Computed values

With r²SCAN+U, we obtain for the (211) surface of Cu3AuO2 (I4132) (remark: may be polar) an E_surf of 0.95 J/m2.
With r²SCAN, we obtain for the Pd6SiSb2(21-30) surface (P-62m) an E_surf of 0.96 J/m2.
With r²SCAN+rVV10, we obtain for the KHTe(0 0 1) surface (Pbca) an E_surf of 0.15 J/m2.
With r²SCAN+rVV10, we obtain for the Mg8GeSb(1 0 3) surface (Pmmm) an E_surf of 0.75 J/m2.
Calculations on the (10-11) surface plane of manganese nickel arsenide MnNiAs (P-62m) with r²SCAN yield an E_surf of 1.13 J/m2.
With r²SCAN, we obtain for the (0 0 1) surface plane of cerium hafnium oxide CeHf7O16 (P1) an E_surf of 1.51 J/m2.
With r²SCAN, we obtain for the (12-32) surface of LaCoO3 (R-3c) (no spin) an E_surf of 1.69 J/m2.
With GGA-PBEsol, we obtain for the intermetallic MgPt2Be2(3 1 0) surface (P4_2/mnm) an E_surf of 1.82 J/m2.
With r²SCAN, we obtain for the luzonite Ga3AlAs4(1 1 0) surface an E_surf of 0.75 J/m2.
With r²SCAN, we obtain for the SrLaAlTiO6(2 1 0) surface (F-43m) an E_surf of 1.71 J/m2.
With r²SCAN, we obtain for the intermetallic MnCo3(1 0 3) surface (P4/mmm) an E_surf of 2.50 J/m2.
Calculations on the BPH4(10-10) surface (P3_1) with r²SCAN+rVV10 yield an E_surf of 0.08 J/m2.
Calculations on the (0001) surface plane of scandium iridium oxide Sc6IrO12 (R-3) with r²SCAN yield an E_surf of 0.92 J/m2.
With r²SCAN+rVV10, we obtain for the K6LiCoTa4O12F6(0001) surface (P-3m1) (NM calculation) (remark: may be polar) an E_surf of 0.91 J/m2.
Calculations on the (100) surface of Gd2Te2O7 (Fd-3m) with r²SCAN (remark: perhaps lowered by a distortion) yield an E_surf of 0.19 J/m2.
With r²SCAN, we obtain for the (1 0 1) surface plane of magnesium mercury cadmium sulfide Mg2HgCdS4 (I-42m) an E_surf of 0.66 J/m2.
Calculations on the K6Ta3Nb3O12(BO3)4(0 0 1) surface (Pm) with r²SCAN yield an E_surf of 0.81 J/m2.
With r²SCAN, we obtain for the Cs2TiSnW2O8(AsO4)2(0 0 1) surface (P1) an E_surf of 0.27 J/m2.
Calculations on the (2 1 0) surface plane of beryllium thorium oxide BeThO3 (Pm-3m) with r²SCAN yield an E_surf of 0.56 J/m2.
Calculations on the Si3B2C6(10-11) surface (R-3c) with r²SCAN yield an E_surf of 1.95 J/m2.
With r²SCAN, we obtain for the LaCu2BS4(0001) surface (P3_121) an E_surf of 0.67 J/m2.
Calculations on the BiSc4Si2O4(1 0 7) surface (I4/mmm) with r²SCAN yield an E_surf of 1.02 J/m2.
Calculations on the (0001) surface plane of calcium magnesium tin oxide CaMgSn2O6 (R3) with r²SCAN yield an E_surf of 0.96 J/m2.
With r²SCAN, we obtain for the (0 0 1) surface plane of molybdenum technetium silicide MoTc4Si3 (I4/mcm) an E_surf of 2.23 J/m2.